[PET-OMat-S (machine-learned potential)] Ta2PbSiGe4 in P-42m (remark: doubtful: the cell and its end members may not have kept one structure): energy of mixing from Pb3SiGe4 and Ta3SiGe4 in the P-43m structure = -14.21 meV/atom
[GGA-PBE] Ge4Pb2SiTa in P-42m, No. 111 (remark: doubtful: the cell and its end members may not have kept one structure): energy of mixing from Pb3SiGe4 and Ta3SiGe4 in the P-43m structure = 18.72 meV/atom